First-principles data

gaseous Bi(SiH3)2, name: bis(silyl)bismuth | binary-encounter-Bethe (BEB) theory on G0W0 levels//ωB97X-D3(BJ) (remark: not checked against measurements) | total electron-impact ionization cross section at 70 eV: 14.9 Å² | total electron-impact ionization cross section at 100 eV: 13.5 Å² | total electron-impact ionization cross section at 200 eV: 9.60 Å² | total electron-impact ionization cross section at 500 eV: 5.19 Å² | total electron-impact ionization cross section at 1000 eV: 3.04 Å²
dried amorphous SiO2 surface with strained, exposed Si and a free OH density of 1.4 nm⁻², surface Si atom (bonded to 4 O, and to N of the adsorbate; 1.5 Å below the adsorbate-free surface's top heavy atom) beside intact adsorbed (3-aminopropyl)triethoxysilane, adsorbed at a surface density of 0.69 × 10¹⁴ per cm² | r2SCAN+rVV10 (remark: one small patch, and a learned potential made the glass; the surface is metastable, as it has a lower form) | shortest bond length Si-O: 1.70 Å | longest bond length Si-O: 1.75 Å | bond length Si-N (to the adsorbate): 1.89 Å